Within DFT-r2SCAN, double perovskite barium indium tantalate is found to have a density-of-states mass of the electrons of 8.70 mₑ, an electron mass in the lightest direction of 2.62 mₑ, an electron mass in the heaviest direction of 2.62 mₑ, an electrons' distance to the next band at their edge of 0.18 eV, a density-of-states mass of the holes of 7.10 mₑ and a hole mass in the lightest direction of 2.14 mₑ.
Within r2SCAN+U, Sr2CoSbO6 (I4/mmm) is found to have a volume of 12.4 Å³/atom.
Within r2SCAN, for one domain at 0 K, triclinic potassium bicarbonate (KHCO3) (P1) is found to have a size of the longitudinal piezoelectric coefficient d along c of 3.5 pC/N.
Within DFT-r2SCAN, orthorhombic ruthenium iridium oxide (RuIrO4) (Cmmm) is found to have a net moment of 0.00 μB/atom.
LiMgPtAl (F-43m) was studied in DFT-r2SCAN, where its resistivity at 300 K of a square wire 8 nm wide in r2SCAN equals 17.9 μΩ cm.
Within DFT-PBEsol, ZrCuSn (P63mc) is found to have a resistivity at 300 K of a square wire 8 nm wide of 30.3 μΩ cm.
Within DFT-r2SCAN, monoclinic lithium calcium iron arsenide (LiCaFeAs2) (P21/c) is found to have a density of 4.09 g/cm³, an energy above competing phases of -3 meV/atom and a cohesive energy of 3.63 eV/atom.
trigonal NaGe2H2(OH) (P-3m1) was studied in r2SCAN with spin-orbit coupling, where its band gap with spin-orbit coupling in r2SCAN equals 1.39 eV.
AlVO4 (Fd-3m) was studied in DFT-r2SCAN, where its density equals 3.60 g/cm³, its energy above competing phases equals 164 meV/atom and its cohesive energy equals 5.97 eV/atom.
orthorhombic antimony telluroiodide (SbTeI) (Pnma) was studied in r2SCAN+rVV10, where its net moment equals 0.00 μB/atom.
LaZnAl3 (I4mm) was studied in DFT-r2SCAN, where its energy of formation equals -0.47 eV/atom.
hexagonal manganese sulfide (MnS) (P63/mmc) was studied in r2SCAN+rVV10, where its energy of formation equals -1.11 eV/atom. In experiments on MnS (amorphous), the formation enthalpy is -51.1 kcal/mol (298 K, precipitated, pink).
Within r2SCAN+rVV10, tetragonal BaSiC (P4/nmm) is found to have an energy of formation of 0.34 eV/atom.
orthorhombic Th7In9 intermetallic (Amm2) was studied in DFT-PBE, where its spin polarisation of the current, negative for the minority spin equals 0.0 %.
Within r2SCAN, of the electrons alone, at long wavelengths, monoclinic Ba2GeP2 (P21/c) is found to have a birefringence of 0.251 and a refractive index of 3.080.
Within DD-r2SCANH with spin-orbit coupling, orthorhombic TlVO2(TeO3) (Pna21) is found to have an excess of the least direct gap over the band gap by DD-r2SCANH of 0.02 eV.
Within DFT-r2SCAN, Heusler YPd2In is found to have a volume of 19.2 Å³/atom.
rhombohedral lithium hydride (Li2H) (R-3m) was studied in rev-vdW-DF2, where its volume equals 11.5 Å³/atom.
tetragonal Y2RhIn intermetallic (P4/mmm) was studied in DFT-r2SCAN, where its volume equals 23.4 Å³/atom.
Within LDA against the same mixture, hexagonal neodymium zirconium antimonide (Nd3ZrSb5) (P63/mcm) (compare: mixture) is found to have an energy in LDA above the mixture of its competing phases of -5 meV per atom.
Within r2SCAN+rVV10, LiBeBr3 (C2/c) is found to have a density of 3.75 g/cm³, an energy above competing phases of 26 meV/atom and a cohesive energy of 3.35 eV/atom.
orthorhombic Be7SiN6 (Pmn21) was studied in DFT-r2SCAN, where its static permittivity equals 13.2.
Within DFT-r2SCAN, α-sodium metavanadate (C2/c) is found to have a density of 2.93 g/cm³, an energy above competing phases of -63 meV/atom and a cohesive energy of 5.36 eV/atom. In experiments on it, the density is 2.91 g/cm³ (α, monoclinic, single crystal, calculated from measured cell, X-ray density).
emplectite BiCuS2 was studied in r2SCAN+D4, where its density-of-states mass of the electrons equals 1.945 mₑ, its electron mass in the lightest direction equals 0.331 mₑ, its electron mass in the heaviest direction equals 0.965 mₑ, its electrons' distance to the next band at their edge equals 0.42 eV, its density-of-states mass of the holes equals 3.459 mₑ and its hole mass in the lightest direction equals 1.79 mₑ.
Within r2SCAN+rVV10, rhombohedral K2TlSbO3 (R3) is found to have a density of 5.00 g/cm³, an energy above competing phases of 28 meV/atom and a cohesive energy of 3.71 eV/atom.
triclinic potassium tungsten selenide (KWSe2) (P-1) was studied in DFT-r2SCAN, where its net moment equals 0.00 μB/atom.
Sr3Ga2TiO8 (Pc) was studied in DFT-r2SCAN, where its volume equals 12.8 Å³/atom.
orthorhombic AuTe2Cl (Cmcm) was studied in r2SCAN with spin-orbit coupling, where its inversion energy by r2SCAN (negative if inverted) equals -0.21 eV.
cubic ThPb3 intermetallic (Pm-3m) was studied in DFT-r2SCAN, where its energy of formation equals -0.32 eV/atom.
Within r2SCAN+rVV10, hexagonal lanthanum palladium antimonide (La2PdSb2) (P-6m2) is found to have a density of 7.05 g/cm³, a cohesive energy of 5.00 eV/atom and a states at Fermi level of 0.038 per eV per atom.
Within the Bethe-Salpeter equation (on r2SCAN's bands), RaBa3Ta2O9 (P-3c1) (gap: G0W0) is found to have a binding energy of the lowest singlet exciton by the Bethe-Salpeter equation of 0.822 eV, a height of the first bright exciton above the lowest singlet of 124 meV, a separation of the lowest singlet from the first that isn't dark of 124 meV, a total oscillator strength of the first bright exciton of 0.25 per nm³, a best-polarised oscillator strength of the first bright exciton of 0.4 per nm³ and a height of the lowest singlet exciton above the lowest triplet of 150.3 meV.
Within r2SCAN+rVV10, monoclinic TaOIBr (C2/m) (temperature: 300) is found to have a lattice thermal conductivity in r2SCAN with dispersion forces at 300 K in the best direction of 17.9 W/(m K), a lattice thermal conductivity in its worst direction at 300 K by the Boltzmann equation in r2SCAN of 0.83 W/(m K), a ratio of the lattice thermal conductivity in r2SCAN with dispersion forces at 300 K in the best direction to that in the worst of 21.5, a mean lattice thermal conductivity with one isotope of each element at 300 K by the Boltzmann equation in r2SCAN of 10.50 W/(m K), a mean width of the phonons, as a share of their frequency, in r2SCAN with dispersion forces at 300 K of 1.2 % and a share of the lattice thermal conductivity that is tunnelling between modes at 300 K by the Boltzmann equation in r2SCAN of 1 %.